Within PBEsol on rescaled r2SCAN geometries, F trapped at a vacancy of Hf in HfN [Fm-3m] (F next to 3 Hf and 4 N, including the vacancy's formation, F taken from F2 gas, removed Hf referred to the pure element) (remark: not checked against measurements) is found to have a solution energy without ZPE correction of 1.10 eV and a zero-point-corrected dissolution energy (zero-point term from r²SCAN) of 1.15 eV.
CH3NCH2 adsorbed on Si/Ti-terminated C54-TiSi2(131) (axes a < b < c) was studied in optB88-vdW//rev-vdW-DF2 (remark: the same calculation in rev-vdW-DF2 missed its lab check on binding energies), where its adsorption free energy in the harmonic approximation at 200 °C and 10 Pa equals -0.80 eV, its adsorption free energy in the harmonic approximation at 300 °C and 10 Pa equals -0.52 eV and its adsorption free energy in the harmonic approximation at 400 °C and 10 Pa equals -0.24 eV.
Within RPBE, Σ3 [1-10] tilt ATGB in fcc Cu with (77-5) and (-1 -1 11) terminating planes (remark: the same calculation in r2SCAN missed its lab check; may depend on the cell's size) is found to have an interfacial energy of the grain boundary of 0.534 J m-2.
Within r2SCAN-D4//ωB97X-D3(BJ), the gas-phase reaction Al(CH3)3 + Si(O)(OSiH3)2 → Al(OSi(CH3)(OSiH3)2)(CH3)2 (second reactant: a molecular model of a silanone, which is an Si=O; surface modeled: silica) (remark: not checked against measurements; the new group bends back onto the metal, which a surface may not allow) is found to have a ΔH_rxn at 298 K of -371.4 kJ/mol.
Within r2SCAN ΔSCF on r2SCAN+rVV10 geometries, a Si atom (in C3H9Si; bonded to 3 C, and to O of the surface) of reacted SiHMe3 (split into C3H9Si (on O) and H (on Ru)) on Ru(0001), with a quarter layer of O in hcp hollows (2×2) (coverage 0.99 per nm²) (remark: its lab check passed, but had no case like this; other products may be lower) is found to have a Si 2p3/2 core-level binding energy (CLBE, Fermi-level reference, aligned to one measured peak) of 100.84 eV.
Phosphorus on the oxygen site (P_O) in monoclinic Ga2O3 (charge -1, on the O site with 3 Ga at 1.84 to 1.94 Å) was studied in r2SCAN (remark: such values missed their lab check), where its mean O 1s BE shift vs. defect-free bulk in the initial-state approximation (2 atoms 2.8 Å from the defect centre, lower-valued of 2 groups at this distance) equals -0.77 eV, its O 1s BE(defective) − BE(pristine), initial state only, 2-atom mean for the higher-valued of 2 kinds of site at 2.8 Å from the defect centre equals -0.57 eV, its O 1s binding energy shift relative to defect-free bulk in the initial-state approximation (single atom 2.9 Å from the defect centre) equals -0.65 eV, its O 1s binding-energy shift from the defect-free crystal in the initial-state approximation (average of 3 atoms 3.2 Å from the defect center) equals -0.41 eV, its O 1s binding energy shift relative to defect-free bulk in the initial-state approximation (single atom 3.3 Å from the defect centre) equals -0.28 eV and its O 1s binding energy shift relative to defect-free bulk in the initial-state approximation (single atom 3.4 Å from the defect centre) equals -0.55 eV.
Within r2SCAN+rVV10, h-BN-like bulk Al0.67Sc0.33N (layers kept flat) with 18.8% of the cations replaced by Ca and 6.25% of the N atoms removed for charge compensation (stress-free, one quasi-random Al23Sc16Ca9N45 cell) is found to have an average Bader charge of Al of 2.48 e, an average Bader charge of Sc of 1.86 e, an average Bader charge of Ca of 1.41 e and an average Bader charge of N of -2.21 e.
thermal ALD of NiSi on Ni/Si-terminated NiSi(111) using the pulse sequence Ni(acac)2/Si2Cl6/H2 (doses: 10 Pa for 2 s then 100 Pa for 10 s then 100 Pa for 10 s, with 5 s purges, acac: acetylacetonate) was studied in a mean-field microkinetic model on optB88-vdW//rev-vdW-DF2 (worse than guessing on published processes) (remark: this model missed its lab check; growth from the precursor alone may be false; the model has no sink for the precursor's carbon, so any that stays limits growth; saturation is unsure, as dense layers rebuild the surface; no growth of NiSi, with solid SiO2 favoured; that may be false, as this functional puts deposition too far uphill; not yet steady), where its net areal density of Ni atoms added per cycle at 300 °C equals 0.013 atoms/nm², its net areal density of Si atoms added per cycle at 300 °C equals 0.011 atoms/nm², its net areal density of Ni atoms added per cycle at 400 °C equals 0.045 atoms/nm² and its net areal density of Si atoms added per cycle at 400 °C equals 0.046 atoms/nm².
Within r2SCAN, Pca2_1 HfO2:Zr (50% of cation sites) with the dopants placed in successive adjacent cation planes perpendicular to the polar phase's c axis (stress-free, Hf16Zr16O64 cell) is found to have a mean static relative permittivity at constant strain of 23.6, a static dielectric constant for E ∥ a (long axis), clamped cell of 20.5, a clamped static relative permittivity along b of 25.9 and an ε_c at fixed strain (static, polar axis) of 24.5.
Within vdW-DF2, acetic acid adsorbed on bare Pt(111) (coverage 0.94 per nm², intact) (remark: the same calculation in r2SCAN+rVV10 missed its lab check) is found to have a ΔE_ads (negative means binding) of -0.48 eV.
The reaction Si-H* + SiMe3(NMe2) → Si-SiMe3* + HNMe2 (SiMe3(NMe2) = (dimethylamino)trimethylsilane) on β-Si3N4(0001) surface terminated with 6.0 Si-H and 6.0 NH groups per nm² (1.50 nm² cell) was studied in rev-vdW-DF2//r2SCAN+rVV10 (remark: not checked against measurements), where its reaction energy from the separated reactants to the adsorbed products equals 0.11 eV, its overall energy change of reaction from isolated reactants to isolated products equals 0.52 eV and its E_des of the gaseous product equals 0.41 eV.
Within transition-state theory on r2SCAN+rVV10, MoO2Cl2 adsorbed on a full inhibitor layer of (diethylamino)trimethylsilane (bound by SiMe3(NEt2) → C4H10N* + SiC3H9*; 1.3 per nm²) on bare Mo(110) (1.54 nm² cell) (remark: not checked against measurements; with estimated vibrations) is found to have an E_a(molecular desorption, 400 °C) in the Arrhenius rate law of 1.31 eV, a log10 of the prefactor of molecular desorption in s⁻¹ at 400 °C of 18.2, a lg(k_des/s⁻¹), molecular desorption, T = 250 °C of 5.5, a lg(k_des/s⁻¹), molecular desorption, T = 400 °C of 8.4 and a lg(k_des/s⁻¹), molecular desorption, T = 550 °C of 10.1.
Within LAK, Be2Ta3 [P4/mbm, No. 127] (r2SCAN structure) is found to have a resistivity–mean free path product for transport along a, constant-λ approximation of 12.0 ×10⁻¹⁶ Ω m², a c-axis ρ₀λ figure of merit in the constant-mean-free-path approximation of 6.67 ×10⁻¹⁶ Ω m² and a resistivity-mean free path product ρλ in the constant-λ approximation (from the orientationally averaged conductivity) of 9.48 ×10⁻¹⁶ Ω m².
Within transition-state theory on rev-vdW-DF2//r2SCAN+rVV10, the reaction O-H* + Ta(NMe2)5 → O-Ta(NMe2)4* + HNMe2 (Ta(NMe2)5 = pentakis(dimethylamido)tantalum) on TiN(111) capped by 1 ML O in the next-layer N positions, with one in three O bearing H (0.93 nm² cell, gas at 10 Pa) (remark: this method missed its lab check on sticking probabilities; from a constrained structure, not a true saddle; with estimated vibrations) is found to have an Arrhenius activation energy E_a with the adsorbed state as initial state, T = 250 °C of 1.50 eV, a log10 of the first-order rate constant for reaction of the adsorbed species, in s⁻¹, at 250 °C of -5.1 and a base-10 logarithm of the reactive sticking coefficient, 250 °C of -16.3.
Within r2SCAN, an extra Sr atom in amorphous Si3N4 (charge 0, mean over cells) (remark: a learned potential made the glass; the guest binds to a flaw of the glass in some cells) is found to have a Bader charge on the strontium (Sr) atom before migration of 1.58 e, a M_tot (initial state of migration) of 0 Bohr magnetons, a shortest interatomic distance to Sr in the initial state of migration of 2.46 Å and a strain energy of the glass in the initial state of migration of 4.96 eV.
Within HSE06, O on N's site next to a vacancy of Si in Si2N2O [Cmc21] (charge 0, spin 1/2, about C1 symmetry, nucleus: Si with 2 O at 1.66 to 1.78 Å and 3 N at 1.81 to 1.94 Å, part of the defect, 1.93 Å from the atom with the most spin) (remark: the isotropic part lacks core polarization) is found to have an eigenvalue of A(²⁹Si) closest to zero of 9.02 MHz, an intermediate-magnitude principal value of the ²⁹Si hyperfine tensor of 11.5 MHz and a ²⁹Si principal hyperfine coupling constant of largest magnitude of 12.6 MHz.
Within ωB97M-V/C-PCM//B3LYP-D4, Si(SiH3)2(OH)-H + F⁻ (aqueous Si-H cleavage, Si cluster model) (3 further explicit waters, etchant at 1 mol/L, associative path) (remark: this method missed its lab check; the change with temperature is unreliable) is found to have a log10 of the Eyring rate constant per bond (s⁻¹) at 80 °C and 1 M etchant of 0.1.
Within r2SCAN+rVV10, tetragonal ZrO2:Gd,Nb (P42/nmc, 6.25% Gd and 6.25% Nb relative to all cations) (stress-free, one quasi-random Zr28Gd2Nb2O64 cell) (remark: not checked against measurements) is found to have a shortest edge length of the pseudo-cubic unit cell of 5.094 Å, an intermediate edge length of the pseudocubic cell of 5.111 Å and a longest edge of the pseudocubic cell of 5.207 Å.
Within r2SCAN on HSE06 geometries, the vacancy-nitrogen pair (Va_Si–N_Si) in diamond cubic Si [Fd-3m, No. 227] (charge 0, spin 1/2, about Cs symmetry, nucleus: Si with 4 Si at 2.34 to 2.38 Å, 5.9 Å from the atom with the most spin, mean of 2 alike) is found to have a spin density integrated over the atom's Voronoi cell of 0.028 electrons.
Within PBEsol, tetragonal Hf0.5Zr0.5O2:Sc,Nb (P42/nmc, 12.5% Sc and 12.5% Nb relative to all cations) (stress-free, one quasi-random Hf12Zr12Sc4Nb4O64 cell) (remark: not checked against measurements) is found to have an ε_∞ (mean) of 5.51.
An O atom (in AlClHO; bonded to H and Al; accepting an H bond from O) of the adsorbed product of the step O-AlCl2* + H2O → O-AlCl(OH)* + HCl (earlier: AlCl3 monomer binds at O-H and loses Cl as HCl) on OH-terminated α-cristobalite SiO2(101) bearing 4.9 single Si–OH groups per square nanometer (coverage 0.61 per nm²) was studied in HSE06 ΔSCF on r2SCAN+rVV10 geometries (remark: its lab check passed, but had no case like this; the product may have lower forms), where its oxygen 1s ionisation energy referred to the adsorbate-free surface's vacuum level after calibration against a single measured line equals 538.00 eV and its O 1s chemical shift referenced to the substrate's own O 1s line equals 0.05 eV.
Within ωB97X-D3(BJ), gaseous SiOClBr⁻ (doublet, anion of: bromochlorooxosilicon) is found to have a charge on the Si atom from Hirshfeld population analysis (HPA) of 0.14 e, a charge on the O atom from Hirshfeld population analysis (HPA) of -0.57 e, a charge on the Cl atom from Hirshfeld population analysis (HPA) of -0.27 e, a charge on the Br atom from Hirshfeld population analysis (HPA) of -0.30 e, an integrated spin density on the Si atom (Hirshfeld partitioning) of 0.59 and an integrated spin density on the O atom (Hirshfeld partitioning) of 0.15.
Within PBEsol on HSE06 geometries, lanthanum on the zirconium site (La_Zr) in monoclinic O2Zr [P2_1/c, No. 14] (charge +2, spin 3/2, about C1 symmetry, nucleus: O with 3 Zr at 2.09 to 2.27 Å and 1 O at 2.31 Å, 5.33 Å from the atom with the most spin) (remark: a lower, rearranged state exists) is found to have an isotropic hyperfine interaction with the oxygen-17 nucleus of -10.5 MHz, a uniaxial hyperfine constant b of the oxygen-17 nucleus (A∥ = a + 2b) of -18.9 MHz, a ¹⁷O quadrupole coupling constant of -5.79 MHz and a spin density integrated over the atom's Voronoi cell of 0.377 electrons.
Within HSE06, hydrogen on the oxygen site (H_O) in α-OSn is found to have a minimum H–Sn interatomic distance in charge state +1 of 2.22 Å and a magnitude of the H displacement from its lattice site for defect charge +1 of 0.08 Å.
Ruthenium on the carbon site (Ru_C) in 4H-CSi (4H polytype, quasi-cubic (k) C site, neutral, 1e20 defects/cm³) was studied in PBEsol (partly with r2SCAN force constants) + T-matrix and Boltzmann transport (remark: the same calculation in r2SCAN missed its lab check; from a small supercell, whose images affect the defect strongly), where its average phonon-defect scattering rate at 2 THz equals 300 ns⁻¹, its average phonon-defect scattering rate at 3 THz equals 530 ns⁻¹, its average phonon-defect scattering rate at 4 THz equals 32 ns⁻¹, its average phonon-defect scattering rate at 6 THz equals 42 ns⁻¹, its average phonon-defect scattering rate at 8 THz equals 130 ns⁻¹ and its average phonon-defect scattering rate at 12 THz equals 120 ns⁻¹.
Within r2SCAN+rVV10, wurtzite AlN containing 4.17 at.% boron relative to total cations ((0001) film at 0% biaxial strain, one quasi-random Al46B2N48 cell, single domain) is found to have a frozen-ion piezoelectric constant e33 of -0.44 C m⁻², an ion-relaxation contribution to e33 of 1.91 C m⁻² and an unrelaxed-ion elastic constant C33 of 485 GPa.
Within optB86b-vdW on r2SCAN geometries, vacancy-assisted cobalt migration in NV2 [P-31m, No. 162] (on V's site, paired with a vacancy of V, rich limits set by the pure elements or spontaneous vacancies, ignoring other compounds) (remark: the same calculation in r2SCAN missed its lab check; a lower path may be missing; diffusion in real samples may be far faster) is found to have an E_a for diffusion, equilibrium c_v, V-rich of 5.04 eV and an E_a for diffusion, equilibrium c_v, N-rich of 3.40 eV.
Within RPBE, Co at the coincidence interface of Rh(111) with Ti-terminated TiN(111) (one solute atom per 1.00 nm², matched at 16:13 surface cells, rotated by 13.9°, TiN strained by -0.4% and -0.4%) (remark: not checked against measurements; an idealized interface, with no sites tried inside the TiN) is found to have a lowest segregation energy, referenced to a substitutional site in bulk Rh (negative values favour segregation) of -0.04 eV.
Within r2SCAN, an O atom (bonded to 1 Ga and 2 Zn at 1.84 to 1.96 Å) in amorphous InGaZnO4 of low density (5.53 g/cm³) (defect-free, quenched sample 1) (remark: such values missed their lab check; a learned potential made the glass) is found to have a C_Q(¹⁷O) of 4.23 MHz and an EFG asymmetry parameter η of 0.30.
Within r2SCAN, an In atom (neighbours O at 2.03, 2.08, 2.09 and 2.11 Å; nearest metal Zn at 2.98 Å; 2.65 Å from the defect) at interstitial H (charge 0; as H on metal; nearest metals Zn at 1.7 Å, Zn at 1.9 Å, In at 2.1 Å, In at 2.7 Å and Zn at 3.1 Å) in amorphous indium-zinc oxide (1:3 In:Zn) (remark: a learned potential made the glass; the structure isn't a minimum in HSE06; this form is never the stable one in HSE06) is found to have a s-channel spin population in the atom's projector augmented-wave sphere of -0.002 electrons, an atomic p spin population (PAW sphere) of -0.002 electrons and a d-projected spin population within the atomic PAW sphere of 0.000 electrons.
The reaction O-[C5H13O2Si]* + HfCp2Me2 → O-Hf(C5H5)2Me* + [C5H13O2Si]Me* (HfCp2Me2 = bis(cyclopentadienyl)dimethylhafnium) at a full inhibitor layer of trimethoxy(propyl)silane (bound by Si(nPr)(OMe)3 + H* → SiC5H13O2* + CH4O; 2.5 per nm²), less one molecule per cell, on OH-terminated amorphous HfO2 (6.7 OH nm⁻²) (1.19 nm² cell) was studied in HSE06-D3(BJ)//r2SCAN+rVV10 (remark: not checked against measurements; one patch of a glass that a learned potential made), where its reaction energy from the separated reactants to the adsorbed products equals -0.33 eV.
Within ωB97M-V//ωB97X-D3(BJ), the gas-phase dissociative ionization e⁻ + ZnMe(hmds) → Zn(hmds)⁺ + CH3 + 2 e⁻ (hmds: bis(trimethylsilyl)amido) (remark: not checked against measurements) is found to have a 0 K thermochemical limit for the reaction of 10.61 eV.